Relaxed structures from a DFT study of the P vacancy at the P core of the perfect 60° dislocation in InP (F-43m)

They can include metastable forms and reference structures, such as a clean host or a free molecule. Learned potentials proposed many of the starting structures, and made any amorphous part.

The defect in the dipole's cell (In288P287, charge -1), relaxed in r2SCAN:
575
Lattice="19.6787 -20.5315 -0.9592 23.5939 20.5315 0.4259 0 0 16.707" pbc="T T T"
P 25.769 -0.484 -0.327
P 23.937 -3.867 -0.04
In 19.041 -2.982 -0.04
In 26.345 -3.005 -0.04
P 21.712 -7.271 0.137
In 24.119 -6.431 0.107
P 16.694 -3.868 0.07
P 31.57 -3.582 0.098
P 21.523 -17.554 0.2
In 23.996 -16.71 0.214
P 24.148 -14.132 0.23
P 26.651 -10.725 0.209
In 21.781 -9.834 0.207
In 29.075 -9.831 0.23
P 29.087 -7.213 0.15
In 16.891 -6.408 0.218
In 31.511 -6.241 0.199
P 11.315 -0.621 0.238
In 16.818 -16.685 0.258
P 16.952 -14.13 0.328
In 19.351 -13.252 0.258
In 26.605 -13.327 0.254
P 19.379 -10.693 0.261
In 14.616 -9.831 0.393
P 14.534 -7.302 0.411
In 34.195 -2.896 0.406
P 12.235 -10.691 0.529
In 12.002 -3.069 0.461
In 9.808 -6.579 0.624
P 42.12 -0.476 0.566
In 37.47 0.44 0.605
P 7.403 -7.337 0.736
P 34.996 -0.419 0.689
P 9.75 -4.104 0.804
P 38.006 2.961 0.757
In 5.277 -2.97 0.907
In 33.457 4.068 0.933
In 35.859 7.324 0.88
P 5.838 -0.482 1.044
P 33.446 6.574 0.991
In 1.31 0.446 1.089
P 31.099 3.18 1.063
In 31.016 10.688 1.084
In 28.666 7.349 1.164
P 28.62 9.869 1.191
P 9.212 2.526 1.288
P 11.768 6.168 1.292
P 26.319 6.414 1.298
In 14.172 7.169 1.342
P 14.2 9.796 1.27
P 21.484 9.803 1.338
In 16.634 10.656 1.329
In 23.881 10.681 1.297
P 16.712 13.243 1.326
P 23.928 13.232 1.328
In 26.321 14.131 1.273
In 8.443 -0.181 1.382
In 11.74 3.473 1.35
In 26.456 3.871 1.356
P 19.126 6.384 1.39
In 21.528 7.244 1.37
In 19.159 14.086 1.359
P 19.38 16.649 1.422
P 26.475 16.669 1.357
In 21.841 17.539 1.42
P 24.117 2.949 1.475
P 16.879 2.954 1.467
In 19.28 3.818 1.486
P 14.893 -0.504 1.609
P 22.173 -0.475 1.747
P 29.327 -0.428 1.721
In 17.255 0.398 1.679
In 24.534 0.417 1.725
In 22.664 -3.005 2.022
In 31.426 0.858 2.024
P 20.28 -3.858 2.065
P 27.68 -3.819 2.083
In 15.466 -2.975 2.134
In 30.118 -2.905 2.126
P 25.378 -7.273 2.206
In 20.485 -6.41 2.218
In 27.796 -6.4 2.221
P 17.943 -17.577 2.338
In 20.371 -16.679 2.297
P 20.53 -14.116 2.34
In 22.952 -13.259 2.312
P 22.995 -10.689 2.295
P 30.277 -10.745 2.331
In 25.421 -9.853 2.283
P 18.104 -7.276 2.299
P 32.724 -7.173 2.311
In 15.809 -13.231 2.426
In 18.189 -9.823 2.352
P 15.805 -10.692 2.464
In 13.336 -6.436 2.506
In 35.195 -6.394 2.452
P 13.187 -3.919 2.537
P 35.381 -3.814 2.501
In 11.038 -9.863 2.632
In 37.9 -2.993 2.558
P 10.989 -7.354 2.705
In 8.668 -2.718 2.727
P 38.557 -0.486 2.686
In 41.015 0.426 2.665
In 6.277 -6.407 2.828
In 34.052 0.683 2.82
P 6.379 -3.902 2.944
In 36.956 3.931 2.859
P 34.564 3.164 2.999
P 37.013 6.458 2.951
In 32.265 7.388 3.095
P 2.42 -0.451 3.171
In 29.924 4.051 3.163
P 29.876 6.558 3.241
P 32.218 9.897 3.161
In 4.935 0.366 3.251
P 5.5 2.925 3.254
In 8.033 3.661 3.256
P 8.128 6.282 3.301
In 10.569 7.161 3.336
In 13.002 10.732 3.338
In 27.448 10.728 3.291
P 27.476 13.258 3.343
P 15.478 6.388 3.445
In 25.123 7.277 3.391
P 17.868 9.816 3.423
P 25.071 9.823 3.378
In 20.287 10.667 3.427
P 20.354 13.231 3.445
In 22.772 14.107 3.428
P 13.199 2.889 3.469
P 27.656 3.005 3.451
In 15.608 3.806 3.528
P 22.745 6.39 3.462
In 17.897 7.243 3.469
P 22.982 16.66 3.502
In 25.406 17.576 3.473
P 20.532 2.961 3.596
In 22.909 3.836 3.552
In 13.656 0.337 3.692
P 11.371 -0.674 3.76
P 18.561 -0.458 3.803
P 25.768 -0.481 3.848
In 20.931 0.417 3.802
In 28.083 0.494 3.77
P 23.937 -3.865 4.134
In 19.048 -2.979 4.134
In 26.345 -3.002 4.135
P 16.703 -3.874 4.225
P 21.713 -7.27 4.311
P 29.089 -7.206 4.327
In 24.121 -6.429 4.281
P 31.571 -3.577 4.275
P 21.535 -17.553 4.376
In 16.817 -16.682 4.433
In 24.008 -16.691 4.366
P 24.15 -14.118 4.4
In 26.603 -13.31 4.408
In 19.353 -13.249 4.432
P 19.381 -10.691 4.434
P 26.652 -10.712 4.378
In 21.783 -9.833 4.381
In 29.078 -9.824 4.406
In 16.899 -6.413 4.386
In 31.513 -6.236 4.376
P 16.954 -14.126 4.502
In 14.62 -9.833 4.56
P 14.541 -7.305 4.567
In 11.992 -2.97 4.627
In 34.197 -2.895 4.583
P 12.238 -10.689 4.694
In 9.758 -6.419 4.742
P 42.129 -0.47 4.749
P 9.665 -3.895 4.782
In 37.471 0.441 4.781
P 7.396 -7.296 4.909
P 34.999 -0.418 4.865
P 38.006 2.962 4.934
In 5.329 -2.91 5.028
In 33.455 4.071 5.109
In 35.858 7.326 5.053
P 6.264 -0.551 5.187
P 31.098 3.185 5.239
P 33.446 6.577 5.166
In 1.323 0.441 5.268
In 28.671 7.365 5.342
In 31.024 10.722 5.262
In 9.997 0.532 5.415
P 9.402 2.991 5.397
P 14.228 9.859 5.448
P 28.63 9.887 5.368
In 26.342 14.141 5.445
In 11.921 3.782 5.509
In 26.459 3.878 5.534
P 11.827 6.366 5.467
P 26.325 6.423 5.476
In 14.246 7.258 5.521
In 21.534 7.252 5.549
P 21.49 9.811 5.515
In 16.663 10.689 5.508
In 23.888 10.689 5.473
P 23.945 13.24 5.506
P 16.727 13.268 5.505
In 19.173 14.099 5.539
P 26.529 16.677 5.537
P 19.132 6.394 5.569
P 19.39 16.66 5.603
In 21.852 17.544 5.602
P 16.892 2.963 5.655
P 24.121 2.954 5.653
In 19.292 3.831 5.669
P 15.003 -0.524 5.793
P 22.178 -0.473 5.926
P 29.325 -0.425 5.897
In 17.338 0.419 5.876
In 24.538 0.42 5.903
P 20.285 -3.859 6.239
In 22.668 -3.003 6.199
In 31.425 0.86 6.192
P 27.68 -3.816 6.26
In 15.491 -3.015 6.299
In 30.118 -2.903 6.302
P 25.378 -7.269 6.381
In 20.489 -6.412 6.393
In 27.796 -6.396 6.399
P 17.944 -17.572 6.512
In 20.372 -16.672 6.462
P 20.531 -14.11 6.514
In 22.954 -13.254 6.487
P 22.997 -10.685 6.471
P 30.281 -10.717 6.518
In 18.192 -9.824 6.526
In 25.422 -9.849 6.458
P 18.107 -7.277 6.472
P 32.728 -7.161 6.491
In 15.81 -13.229 6.599
P 15.806 -10.69 6.636
In 35.199 -6.387 6.633
In 13.335 -6.453 6.654
P 13.185 -3.929 6.655
P 35.383 -3.808 6.68
In 37.901 -2.989 6.736
In 11.028 -9.829 6.769
P 10.96 -7.309 6.799
In 41.013 0.43 6.84
P 38.556 -0.482 6.865
In 6.282 -6.409 7.023
In 8.757 -3.105 7.003
In 34.049 0.684 6.992
In 36.955 3.932 7.034
P 6.358 -3.881 7.122
P 37.015 6.459 7.122
In 5.058 0.366 7.211
P 34.564 3.165 7.174
P 2.509 -0.449 7.319
In 29.924 4.053 7.34
In 32.267 7.393 7.268
P 32.218 9.904 7.333
P 5.535 2.938 7.391
P 29.878 6.561 7.417
In 8.036 3.751 7.469
P 8.129 6.35 7.469
In 10.576 7.199 7.55
In 13.008 10.747 7.525
In 27.453 10.734 7.469
P 27.481 13.267 7.528
P 9.643 -0.707 7.565
P 13.172 2.85 7.618
P 27.657 3.007 7.628
P 15.474 6.372 7.626
P 22.748 6.394 7.641
In 25.126 7.282 7.569
P 17.87 9.813 7.602
P 25.076 9.83 7.556
In 20.289 10.668 7.606
P 20.362 13.232 7.622
In 22.782 14.112 7.603
In 25.438 17.586 7.633
In 15.588 3.781 7.715
In 22.913 3.839 7.731
In 17.893 7.236 7.652
P 23.008 16.666 7.677
In 13.62 0.258 7.757
P 20.537 2.961 7.777
In 28.084 0.495 7.948
P 18.584 -0.46 8.004
P 25.77 -0.48 8.027
In 20.95 0.419 7.99
P 23.939 -3.868 8.313
In 19.053 -2.987 8.31
In 26.346 -3.002 8.314
P 16.706 -3.885 8.406
P 21.54 -17.548 8.539
In 24.014 -16.703 8.515
P 21.714 -7.27 8.489
P 29.088 -7.198 8.508
In 24.123 -6.433 8.462
P 31.569 -3.575 8.453
In 16.817 -16.677 8.607
P 24.153 -14.124 8.568
In 26.597 -13.289 8.592
In 19.354 -13.247 8.608
P 19.381 -10.689 8.612
P 26.65 -10.697 8.559
In 21.785 -9.832 8.559
In 29.077 -9.812 8.594
In 16.899 -6.424 8.56
In 31.513 -6.231 8.557
P 16.954 -14.122 8.678
In 14.616 -9.835 8.731
P 14.533 -7.305 8.731
P 11.505 -0.683 8.742
P 12.226 -10.675 8.838
In 12.084 -3.144 8.822
In 34.193 -2.892 8.76
P 42.153 -0.47 8.908
In 9.812 -6.586 8.953
P 34.991 -0.414 9.041
In 37.462 0.446 8.956
P 7.403 -7.324 9.09
P 9.776 -4.096 9.073
P 38.006 2.965 9.109
In 5.365 -2.943 9.245
In 35.855 7.336 9.215
In 33.456 4.071 9.284
P 33.445 6.577 9.339
P 6.046 -0.447 9.431
In 1.356 0.446 9.396
P 31.1 3.18 9.414
In 31.017 10.696 9.441
In 8.545 0.429 9.54
In 28.668 7.354 9.519
P 28.621 9.876 9.546
P 9.238 2.916 9.592
P 11.787 6.254 9.64
P 14.213 9.824 9.624
In 26.345 14.152 9.629
In 11.821 3.608 9.681
In 26.457 3.875 9.712
P 19.13 6.387 9.749
P 26.32 6.418 9.654
In 14.2 7.207 9.695
In 21.531 7.25 9.727
P 21.491 9.811 9.694
In 16.648 10.671 9.684
In 23.89 10.692 9.651
P 23.949 13.246 9.685
P 16.723 13.255 9.681
In 19.17 14.093 9.713
P 26.541 16.698 9.719
P 16.881 2.953 9.836
P 24.119 2.951 9.832
In 19.284 3.822 9.846
P 19.395 16.656 9.776
In 21.859 17.545 9.768
P 14.965 -0.55 9.929
In 17.302 0.405 10.047
P 22.182 -0.476 10.113
P 29.326 -0.426 10.075
In 24.541 0.419 10.085
P 20.283 -3.862 10.419
P 27.679 -3.818 10.439
In 22.668 -3.007 10.377
In 31.425 0.859 10.38
In 15.506 -3.021 10.489
In 30.117 -2.904 10.482
In 20.376 -16.672 10.633
P 22.996 -10.689 10.649
P 25.378 -7.277 10.565
In 20.485 -6.415 10.572
In 27.794 -6.399 10.582
P 17.947 -17.572 10.683
P 20.533 -14.111 10.689
In 22.958 -13.259 10.66
P 30.279 -10.739 10.692
In 25.424 -9.859 10.651
In 18.188 -9.827 10.704
P 18.102 -7.28 10.651
P 32.725 -7.172 10.666
In 15.808 -13.228 10.776
P 15.8 -10.689 10.811
In 35.195 -6.394 10.806
In 13.364 -6.5 10.86
P 13.232 -3.985 10.895
P 35.38 -3.813 10.852
In 37.897 -2.991 10.905
In 11.047 -9.901 10.962
P 11.006 -7.396 11.018
P 38.556 -0.484 11.03
In 41.013 0.432 10.992
In 6.284 -6.441 11.201
In 8.772 -3.175 11.22
In 34.052 0.685 11.175
In 36.955 3.939 11.208
P 6.368 -3.91 11.323
P 37.008 6.468 11.291
P 34.565 3.166 11.35
In 32.264 7.377 11.445
P 2.434 -0.437 11.507
In 4.909 0.447 11.516
In 29.924 4.045 11.515
P 32.218 9.886 11.511
P 9.523 -0.739 11.623
P 5.49 2.978 11.59
P 29.874 6.551 11.593
In 27.447 10.725 11.648
In 7.996 3.789 11.677
P 8.113 6.37 11.66
In 10.576 7.169 11.72
In 25.121 7.277 11.746
P 25.07 9.825 11.734
In 13.003 10.733 11.699
P 27.477 13.26 11.706
P 13.149 2.827 11.793
P 27.656 3.002 11.804
P 15.458 6.36 11.8
P 22.743 6.389 11.818
In 17.878 7.226 11.827
P 17.862 9.804 11.778
In 20.282 10.662 11.782
P 20.356 13.228 11.798
In 22.775 14.109 11.78
In 25.424 17.58 11.816
In 13.555 0.241 11.877
In 15.561 3.771 11.889
In 22.905 3.834 11.908
P 22.997 16.664 11.851
P 20.528 2.958 11.955
In 28.084 0.49 12.126
P 18.56 -0.464 12.175
P 25.769 -0.484 12.207
In 20.93 0.415 12.165
P 23.936 -3.869 12.491
In 19.055 -2.987 12.492
In 26.344 -3.004 12.492
In 24.118 -6.433 12.639
P 16.712 -3.886 12.598
P 31.57 -3.582 12.63
P 21.522 -17.546 12.722
In 23.989 -16.675 12.723
In 21.781 -9.839 12.737
P 21.709 -7.275 12.667
P 29.088 -7.215 12.685
In 16.903 -6.424 12.745
In 31.511 -6.242 12.733
In 16.819 -16.681 12.783
P 24.146 -14.109 12.758
In 19.353 -13.251 12.786
In 26.608 -13.327 12.816
P 19.376 -10.692 12.791
P 26.652 -10.724 12.752
In 29.078 -9.836 12.773
P 11.39 -0.643 12.808
P 16.951 -14.125 12.854
In 14.622 -9.851 12.921
P 14.548 -7.325 12.941
In 34.196 -2.896 12.936
P 12.237 -10.701 13.043
In 12.046 -3.095 12.991
In 9.821 -6.635 13.136
P 42.103 -0.472 13.082
In 37.475 0.445 13.129
P 35.002 -0.419 13.217
P 7.403 -7.341 13.271
P 9.791 -4.154 13.27
P 38.006 2.968 13.283
In 5.345 -2.954 13.438
In 35.859 7.315 13.404
In 33.455 4.065 13.462
P 33.445 6.57 13.518
P 5.994 -0.462 13.617
In 1.279 0.459 13.584
P 31.099 3.176 13.591
In 31.015 10.681 13.618
In 8.524 0.346 13.686
In 28.666 7.347 13.696
P 28.618 9.867 13.722
P 9.214 2.855 13.756
P 11.776 6.226 13.818
P 26.318 6.413 13.829
P 14.204 9.809 13.8
In 23.882 10.686 13.829
In 26.337 14.142 13.808
In 11.789 3.57 13.858
In 26.456 3.87 13.887
P 19.118 6.38 13.924
In 14.184 7.19 13.872
In 21.522 7.243 13.903
P 21.483 9.804 13.87
In 16.639 10.661 13.86
P 16.714 13.246 13.857
P 23.94 13.24 13.861
In 19.159 14.087 13.888
P 19.378 16.651 13.949
P 26.526 16.688 13.895
In 21.836 17.54 13.94
P 16.859 2.947 14.01
P 24.118 2.948 14.006
In 19.265 3.814 14.022
P 14.915 -0.551 14.09
In 17.259 0.395 14.213
P 22.172 -0.477 14.286
P 29.328 -0.43 14.251
In 24.533 0.415 14.26
In 31.429 0.852 14.548
P 20.282 -3.861 14.601
P 27.679 -3.821 14.614
In 22.665 -3.007 14.555
P 25.376 -7.275 14.739
In 15.484 -3.01 14.664
In 30.117 -2.908 14.657
In 20.369 -16.676 14.823
P 22.993 -10.691 14.829
In 25.419 -9.856 14.824
P 18.102 -7.277 14.839
P 32.721 -7.184 14.844
In 20.485 -6.414 14.751
In 27.794 -6.402 14.753
P 17.941 -17.575 14.864
P 20.527 -14.114 14.87
In 22.951 -13.262 14.853
P 30.274 -10.771 14.871
In 18.187 -9.825 14.886
In 15.81 -13.233 14.958
P 15.803 -10.695 15.002
In 13.346 -6.47 15.036
In 35.19 -6.4 14.984
P 35.378 -3.819 15.031
P 13.201 -3.953 15.066
In 37.895 -2.994 15.085
In 11.046 -9.896 15.155
P 11.001 -7.392 15.224
P 38.553 -0.486 15.213
In 41.01 0.428 15.19
In 34.055 0.682 15.347
In 6.277 -6.439 15.377
In 8.78 -3.213 15.397
In 36.957 3.931 15.389
P 6.358 -3.917 15.507
P 34.565 3.164 15.529
P 37.012 6.459 15.481
In 32.264 7.374 15.623
P 2.365 -0.444 15.669
In 4.822 0.451 15.671
In 29.924 4.042 15.693
P 32.22 9.882 15.689
P 9.434 -0.763 15.793
P 5.471 2.957 15.77
P 29.875 6.548 15.77
In 27.445 10.72 15.823
In 8.023 3.609 15.92
P 8.123 6.248 15.864
In 10.563 7.124 15.905
In 25.12 7.273 15.921
P 25.067 9.82 15.909
In 12.995 10.716 15.876
P 27.472 13.252 15.881
P 13.131 2.815 15.979
P 27.655 3.001 15.981
P 15.45 6.354 15.976
P 22.742 6.386 15.992
In 17.872 7.221 16.004
P 17.855 9.798 15.954
In 20.275 10.657 15.959
P 20.345 13.222 15.973
In 22.763 14.102 15.955
P 22.97 16.657 16.022
In 25.39 17.573 15.985
In 13.526 0.229 16.07
P 20.529 2.956 16.124
In 15.542 3.765 16.068
In 22.905 3.832 16.081
P 18.544 -0.461 16.341
In 20.918 0.413 16.336
In 28.084 0.49 16.301
